Co24Pt5 (I-43m), (100) surface by r2SCAN → C adsorption energy (r2SCAN) 2.14 eV, r²SCAN adsorption energy of CH3 0.02 eV, E_ads(C) − E_ads(CH3) (r²SCAN) 2.12 eV
Mg-Ru-Zn compound MgRu8Zn (#10), (001) slab, slab: large by r2SCAN → C adsorption energy (r2SCAN) 4.32 eV
cobalt cadmium germanide (CoCdGe) (#129), (001) slab, slab: large by r2SCAN → C adsorption energy (r2SCAN) 3.84 eV, r²SCAN adsorption energy of CH3 0.42 eV, E_ads(C) − E_ads(CH3) (r²SCAN) 3.42 eV
Pt4AgAu (C2/m), (001) surface by r2SCAN → C adsorption energy (r2SCAN) 4.66 eV, r²SCAN adsorption energy of CH3 0.89 eV, E_ads(C) − E_ads(CH3) (r²SCAN) 3.77 eV
Ru2GeSi (Fm-3m), (110) surface, slab: large by r2SCAN → C adsorption energy (r2SCAN) 2.59 eV, O adsorption energy (r2SCAN) -0.43 eV, difference in adsorption energies (C minus O) at the r²SCAN level 3.02 eV